First-principles data

| Crystal | Symmetry | System | Functional | Result |
|---|---|---|---|---|
| delta-WN | - | (11-20)-oriented surface, 4.3 Å film | PBEsol | electronic DOS in a window of about ±0.2 eV centered on the Fermi energy 0.659 states/eV per atom |
| ThCu2Ge2 | - | slab model of the (100) surface, about 8 Å thick (on the ordered crystal's own axes), with Au for the outermost Cu | r2SCAN+SOC | work function 4.6 eV |
| TaSi3C4 | P3m1, #156 | point defect Sc_{Ta}, 1 in 4 | MACE-MPA-0 (machine-learned potential) | energy of substitution -0.4 eV |
| Ti4Al2CN | P-3m1, #164 | (11-20)-oriented surface, 7.6 Å film | PBE | E_surf 2.3 J m⁻² |